Computed values

When Au replacing Ni in Al3 Ni2 Sc1 (P63/mmc, #194) (1 of 16 replaced) is calculated with r²SCAN, the D(E) averaged from about 0.4 eV below to about 0.4 eV above E_F is 0.397 states/eV per atom.
When a neutral La vacancy in B2 Co1 La1 Ru1 (I-4m2, #119) (25-atom supercell, elemental reference states) is calculated with rSCAN (remark: doubtful: it includes the strain energy of another functional's geometry), the energy of formation is 4.0 eV.
We ran HSE06 on Mg5 O7 Zn2 (Immm, #71) and found that its formation energy from the elements is -2.4 eV per atom.
We ran PBEsol on a (100) film of In8 Se1 (~11 Å thick, outermost In replaced by Al) and found that its mean distance to the closest neighbouring atom is 2.959 Å, its thickness between the outermost atoms is 8.735 Å and its nearest-neighbor distance between a substituted site and the rest of the film is 2.734 Å.
We ran vdW-DF2 on a (100) film of Hf2 Ir1 Si2 (thickness t ≈ 8 Å (ordered-cell indices), Ni substitution at the outermost Ir sites) and found that its D(E) averaged from about 0.2 eV below to about 0.2 eV above E_F is 0.820 states/eV per atom.
We ran PBEsol on a (010) film of Ag1 In5 (~13 Å thick, outermost In replaced by Ga) and found that its mean distance to the closest neighbouring atom is 3.037 Å, its thickness between the outermost atoms is 11.03 Å and its nearest-neighbor distance between a substituted site and the rest of the film is 2.946 Å.
When a (100)-oriented surface of Ca2 Hf1 O4 (Pbam, #55) (d_slab = 5.7 Å) is calculated with vdW-DF-C09, the surface formation energy is 1.8 J/m².
We ran mBEEF on In3 S2 Te2 (P-1, #2) and found that its D(E) averaged from about 0.4 eV below to about 0.4 eV above E_F is 0.230 states/eV per atom.
We ran HSE06 on a neutral Zn vacancy (site 1 of 4) in ordered ZnS0.5Se0.5 (Pmc21, #26) (calculated in a cell of 32 atoms) and found that its theoretical largest energy gap near the Fermi level is 1.935 eV, its theoretical E_gap (HOMO-LUMO) is 0.000 eV and its maximum spin magnetic moment on a single atom is 0.320 Bohr magnetons.
We ran SevenNet-l3i5 (machine-learned potential) on a neutral Tl vacancy (site 2 of 2) in I6 La1 Rb1 Tl2 (R3, #146) (30-atom supercell, elemental reference states) and found that its energy of formation is 0.7 eV.
When a (10-10)-oriented surface of Cl6 Cr1 Na1 Tl2 (P-3m1, #164) (d_slab = 6.0 Å) is calculated with r²SCAN, the maximum spin magnetic moment on a single atom is 2.816 Bohr magnetons.
When Mo2S2SeTe (Pm) is calculated with LDA, the theoretical band gap E_g is 0.7 eV.